Calculated properties

An O atom (bonded to 4 In; 2.71 Å from the defect) at interstitial H (charge +1; as a hydroxyl; nearest metals In at 2.4 Å, In at 2.4 Å, In at 2.8 Å, In at 2.9 Å and In at 2.9 Å) in a-In-Ga-O (cation ratio In:Ga = 3:1) was studied in HSE06 on r²SCAN geometries (remark: such values missed their lab check; a learned potential made the glass), where its electric quadrupole coupling constant C_Q of the O-17 nucleus equals 1.57 MHz. Within r²SCAN, an O atom (bonded to 2 In and 1 Zn; to 2 In and 2 Zn without the defect; 1.97 Å from the defect) at an O vacancy (charge +2; the missing O was bonded to 3 In and 1 Zn; nearest metals Zn at 2.4 Å, In at 2.4 Å, In at 2.5 Å, In at 2.7 Å and In at 2.9 Å) in non-crystalline In–Ga–Zn oxide with [In]:[Ga]:[Zn] = 1:3:6 (remark: such values missed their lab check; a learned potential made the glass; includes a lasting rearrangement of the glass) is found to have an electric quadrupole coupling constant C_Q of the O-17 nucleus of 3.71 MHz and an EFG tensor asymmetry of 0.45. Within LAK on r²SCAN geometries, an O atom (bonded to 3 Ga at 1.83 to 1.95 Å) (the 3rd highest in coupling of 3 such) in a-In-Ga-O (cation ratio In:Ga = 1:5) (defect-free, quenched sample 7) (remark: such values missed their lab check; a learned potential made the glass) is found to have an electric quadrupole coupling constant C_Q of the O-17 nucleus of 4.10 MHz. Within r²SCAN, an O atom (bonded to 3 In and 1 Zn; 3.70 Å from the defect) at interstitial H (charge +1; as a hydroxyl; nearest metals Zn at 2.4 Å, In at 2.5 Å, In at 2.6 Å, In at 2.7 Å and Zn at 2.8 Å) in amorphous In-Zn oxide (In:Zn = 2:1) (remark: such values missed their lab check; a learned potential made the glass) is found to have an electric quadrupole coupling constant C_Q of the O-17 nucleus of -2.16 MHz and an EFG tensor asymmetry of 0.75. Within LAK on r²SCAN geometries, an O atom (bonded to 1 In and 3 Zn; 2.86 Å from the defect) at an O vacancy with one H 3.2 Å away (charge -1; as H on metal; the missing O was bonded to 4 Zn; the metals nearest to the vacant site are Zn at 1.5 Å, Zn at 1.6 Å, Zn at 2.0 Å, Zn at 2.7 Å and Zn at 3.2 Å) in a-In-Zn-O (cation ratio In:Zn = 1:3) (remark: such values missed their lab check; a learned potential made the glass; it may ionize in a larger cell; metals trap two of the electrons, and in HSE06 such forms are almost never as stable as charge +1) is found to have an electric quadrupole coupling constant C_Q of the O-17 nucleus of 1.39 MHz. Within r²SCAN, an O atom (bonded to 3 In and 1 Ga; 2.79 Å from the defect) at an O vacancy holding one H (charge +1; as H on metal; the missing O was bonded to 1 In, 1 Ga and 1 Zn; nearest metals Ga at 1.7 Å, In at 2.0 Å, Zn at 3.2 Å, Ga at 3.2 Å and In at 3.7 Å) in amorphous In-Ga-Zn oxide (In:Ga:Zn = 3:2:1) (remark: such values missed their lab check; a learned potential made the glass; includes a lasting rearrangement of the glass) is found to have an electric quadrupole coupling constant C_Q of the O-17 nucleus of 2.59 MHz and an EFG tensor asymmetry of 0.41. Within r²SCAN with semicore states, an O atom (bonded to 3 In and 1 Ga at 1.93 to 2.26 Å) in a-In-Ga-O (cation ratio In:Ga = 2:1) (defect-free, quenched sample 4) (remark: such values missed their lab check; a learned potential made the glass) is found to have an electric quadrupole coupling constant C_Q of the O-17 nucleus of -2.30 MHz. An O atom (bonded to 1 Ga and 2 Zn; 3.83 Å from the defect) at an O vacancy (charge +2; the missing O was bonded to 1 In and 2 Ga; nearest metals In at 1.9 Å, Ga at 2.5 Å, Ga at 2.6 Å, Ga at 3.0 Å and Ga at 3.3 Å) in non-crystalline In–Ga–Zn oxide with [In]:[Ga]:[Zn] = 2:3:1 was studied in LAK on r²SCAN geometries (remark: such values missed their lab check; a learned potential made the glass), where its electric quadrupole coupling constant C_Q of the O-17 nucleus equals 4.35 MHz. An O atom (bonded to 1 In, 1 Ga and 2 Zn; 2.65 Å from the defect) at an O vacancy with one H 2.0 Å away (charge -1; as H on metal; the missing O was bonded to 1 In and 2 Ga; the metals nearest to the vacant site are Ga at 1.5 Å, In at 1.6 Å, Ga at 2.3 Å, Ga at 3.3 Å and Zn at 3.6 Å) in amorphous In-Ga-Zn oxide (In:Ga:Zn = 1:4:1) was studied in HSE06 on r²SCAN geometries (remark: such values missed their lab check; a learned potential made the glass; metals trap two of the electrons, and in HSE06 such forms are almost never as stable as charge +1), where its electric quadrupole coupling constant C_Q of the O-17 nucleus equals 2.38 MHz. An O atom (bonded to 3 In and 1 Zn; 3.84 Å from the defect) at an O vacancy (charge +2; the missing O was bonded to 2 In and 2 Zn; nearest metals In at 2.4 Å, In at 2.4 Å, Zn at 2.6 Å, Zn at 3.4 Å and Zn at 3.5 Å) in non-crystalline In–Ga–Zn oxide with [In]:[Ga]:[Zn] = 2:1:3 was studied in HSE06 on r²SCAN geometries (remark: such values missed their lab check; a learned potential made the glass), where its electric quadrupole coupling constant C_Q of the O-17 nucleus equals 2.32 MHz. Within HSE06 on r²SCAN geometries, an O atom (bonded to 2 In and 2 Zn; 3.47 Å from the defect) at an O vacancy with one H 2.7 Å away (charge -1; as H on metal; the missing O was bonded to 1 In and 3 Zn; the metals nearest to the vacant site are In at 1.4 Å, Zn at 2.2 Å, Zn at 2.4 Å, Zn at 3.0 Å and In at 3.2 Å) in amorphous InGaZnO4 (remark: such values missed their lab check; a learned potential made the glass; metals trap two of the electrons, and in HSE06 such forms are almost never as stable as charge +1; includes a lasting rearrangement of the glass) is found to have an electric quadrupole coupling constant C_Q of the O-17 nucleus of 3.80 MHz. An O atom (bonded to 1 In and 3 Zn at 1.89 to 2.16 Å) in non-crystalline In–Ga–Zn oxide with [In]:[Ga]:[Zn] = 5:1:6 (defect-free, quenched sample 7) was studied in LAK on r²SCAN geometries (remark: such values missed their lab check; a learned potential made the glass), where its electric quadrupole coupling constant C_Q of the O-17 nucleus equals -2.66 MHz. An O atom (bonded to 1 In and 2 Ga; 3.59 Å from the defect) at an O vacancy (charge +2; the missing O was bonded to 1 In, 1 Ga and 1 Zn; nearest metals Zn at 2.4 Å, Ga at 2.8 Å, In at 2.9 Å, Ga at 3.1 Å and Ga at 3.2 Å) in non-crystalline In–Ga–Zn oxide with [In]:[Ga]:[Zn] = 1:2:1 was studied in r²SCAN (remark: such values missed their lab check; a learned potential made the glass; the sign means little, as η is near 1), where its electric quadrupole coupling constant C_Q of the O-17 nucleus equals -3.82 MHz and its EFG tensor asymmetry equals 0.91. An O atom (bonded to 4 In at 2.10 to 2.18 Å) in a-In-Zn-O (cation ratio In:Zn = 5:1) (defect-free, quenched sample 5) was studied in LAK on r²SCAN geometries (remark: such values missed their lab check; a learned potential made the glass), where its electric quadrupole coupling constant C_Q of the O-17 nucleus equals -2.15 MHz. An O atom (bonded to 2 In, 1 Ga and 1 Zn; 3.54 Å from the defect) at interstitial H (charge +1; as a hydroxyl; nearest metals In at 2.6 Å, In at 2.7 Å, In at 2.8 Å, In at 2.9 Å and Ga at 3.1 Å) in non-crystalline In–Ga–Zn oxide with [In]:[Ga]:[Zn] = 4:2:3 was studied in r²SCAN (remark: such values missed their lab check; a learned potential made the glass), where its electric quadrupole coupling constant C_Q of the O-17 nucleus equals -3.24 MHz and its EFG tensor asymmetry equals 0.51. An O atom (bonded to 1 In and 3 Ga; to 1 In and 2 Ga without the defect; 2.74 Å from the defect) at an O vacancy (charge +2; the missing O was bonded to 3 Ga; nearest metals Ga at 1.9 Å, Ga at 2.2 Å, Ga at 2.6 Å, In at 2.8 Å and Ga at 3.1 Å) in a-In-Ga-O (cation ratio In:Ga = 1:2) was studied in HSE06 on r²SCAN geometries (remark: such values missed their lab check; a learned potential made the glass; includes a lasting rearrangement of the glass), where its electric quadrupole coupling constant C_Q of the O-17 nucleus equals 3.43 MHz. An O atom (bonded to 2 In, 1 Ga and 1 Zn; 3.11 Å from the defect) at an O vacancy (charge +2; the missing O was bonded to 2 In and 1 Ga; nearest metals In at 1.4 Å, In at 2.5 Å, Zn at 2.9 Å, Ga at 3.0 Å and Zn at 3.3 Å) in non-crystalline In–Ga–Zn oxide with [In]:[Ga]:[Zn] = 5:1:3 was studied in r²SCAN (remark: such values missed their lab check; a learned potential made the glass; includes a lasting rearrangement of the glass; the sign means little, as η is near 1), where its electric quadrupole coupling constant C_Q of the O-17 nucleus equals -3.73 MHz and its EFG tensor asymmetry equals 0.96. An O atom (bonded to 2 Ga and 1 Zn; 2.38 Å from the defect) at an O vacancy holding two H (charge +2; as one H on metal and a hydroxyl; the missing O was bonded to 3 Ga; nearest metals Ga at 1.8 Å, Ga at 2.0 Å, Ga at 2.2 Å, Ga at 3.1 Å and Zn at 3.6 Å) in a-Ga-Zn-O (cation ratio Ga:Zn = 5:1) was studied in HSE06 on r²SCAN geometries (remark: such values missed their lab check; a learned potential made the glass), where its electric quadrupole coupling constant C_Q of the O-17 nucleus equals 5.51 MHz. Within r²SCAN, an O atom (bonded to 1 Ga and 2 Zn; 3.16 Å from the defect) at an O vacancy holding one H (charge -1; as H on metal; the missing O was bonded to 2 Ga and 1 Zn; nearest metals Ga at 1.6 Å, Zn at 1.7 Å, Ga at 1.9 Å, Ga at 2.9 Å and Zn at 3.4 Å) in amorphous In-Ga-Zn oxide (In:Ga:Zn = 1:3:2) (remark: such values missed their lab check; a learned potential made the glass; it may ionize in a larger cell; metals trap two of the electrons, and in HSE06 such forms are almost never as stable as charge +1; the sign means little, as η is near 1) is found to have an electric quadrupole coupling constant C_Q of the O-17 nucleus of 4.21 MHz and an EFG tensor asymmetry of 0.98. An O atom (bonded to 3 Ga; 3.27 Å from the defect) at an O vacancy holding one H (charge -1; as H on metal; the missing O was bonded to 3 Ga; nearest metals Ga at 1.5 Å, Ga at 1.7 Å, Ga at 2.0 Å, Ga at 3.1 Å and Ga at 3.3 Å) in amorphous Ga2O3 was studied in LAK on r²SCAN geometries (remark: such values missed their lab check; a learned potential made the glass; metals trap two of the electrons), where its electric quadrupole coupling constant C_Q of the O-17 nucleus equals 6.12 MHz. An O atom (bonded to 3 In and 1 Zn; 2.79 Å from the defect) at interstitial H (charge -1; as a hydroxyl; nearest metals In at 2.6 Å, In at 2.7 Å, In at 2.7 Å, In at 2.7 Å and In at 2.7 Å) in amorphous In-Ga-Zn oxide (In:Ga:Zn = 4:1:1) was studied in LAK on r²SCAN geometries (remark: such values missed their lab check; a learned potential made the glass; the structure isn't a minimum in HSE06; it may ionize in a larger cell; metals trap two of the electrons, and in HSE06 such forms are almost never as stable as charge +1), where its electric quadrupole coupling constant C_Q of the O-17 nucleus equals 1.64 MHz. An O atom (bonded to 1 Ga and 3 Zn; 3.61 Å from the defect) at an O vacancy (charge 0; the missing O was bonded to 1 Ga and 2 Zn; nearest metals Zn at 1.4 Å, Ga at 1.7 Å, Zn at 1.9 Å, Ga at 3.1 Å and Ga at 3.4 Å) in amorphous Ga-Zn oxide (Ga:Zn = 1:1) was studied in r²SCAN (remark: such values missed their lab check; a learned potential made the glass), where its electric quadrupole coupling constant C_Q of the O-17 nucleus equals -3.30 MHz and its EFG tensor asymmetry equals 0.49. Within HSE06 on r²SCAN geometries, an O atom (bonded to 4 Zn; 3.04 Å from the defect) at an O vacancy holding one H (charge -1; as H on metal; the missing O was bonded to 4 Zn; nearest metals Zn at 1.8 Å, Zn at 1.8 Å, Zn at 2.0 Å, Zn at 2.1 Å and Zn at 2.9 Å) in a-In-Zn-O (cation ratio In:Zn = 1:2) (remark: such values missed their lab check; a learned potential made the glass; it may ionize in a larger cell; metals trap two of the electrons, and in HSE06 such forms are almost never as stable as charge +1) is found to have an electric quadrupole coupling constant C_Q of the O-17 nucleus of -1.61 MHz. An O atom (bonded to 2 In and 1 Ga; 2.42 Å from the defect) at interstitial H (charge +1; as a hydroxyl; nearest metals Zn at 2.3 Å, In at 2.6 Å, In at 2.6 Å, In at 2.6 Å and In at 3.0 Å) in amorphous In-Ga-Zn oxide (In:Ga:Zn = 3:1:1) was studied in LAK on r²SCAN geometries (remark: such values missed their lab check; a learned potential made the glass; the structure isn't a minimum in HSE06; includes a lasting rearrangement of the glass; the sign means little, as η is near 1), where its electric quadrupole coupling constant C_Q of the O-17 nucleus equals 4.42 MHz.